First-principles data

crystal; case; functional; remark; result
vitreous SiO2; reaction Si-O + H2S → Si-SH + H-O of one molecule with one Si-O bond, at one 1.62 Å bond picked as typical, with the attacked Si bonded to 4 O, and the leaving O to 2 Si at an angle of 128° to the bond; rev-vdW-DF2 on r²SCAN+rVV10 geometries; "barely checked against measurements; a learned potential made the glass; probably about 0.2 eV too low, to judge by coupled cluster on molecules"; "transition-state energy (relative to the free gas and the empty glass) 1.84 eV; activation barrier (from the molecule's lowest state beside the bond) 1.26 eV"
clean (0001) surface of ruthenium; "reaction [C4H10O3P]H* + Hf(MeCp)2Me(OMe) → [C4H10O3P]Hf(MeCp)2(OMe)* + CH4 (Hf(MeCp)2Me(OMe) = methoxo(methyl)bis(methylcyclopentadienyl)hafnium) at a full inhibitor layer of butylphosphonic acid (bound by BuPO3H2 → PC4H10O3* + ½ H2; 5.7 per nm²), 1.57 nm² cell"; r²SCAN+rVV10; "not checked against measurements; from a constrained structure, not a true saddle; its electronic state is in doubt; the reference layer relaxed to a lower form"; "transition-state energy (relative to the separated reactants) 6.19 eV; activation barrier (from the adsorbed state) 6.86 eV"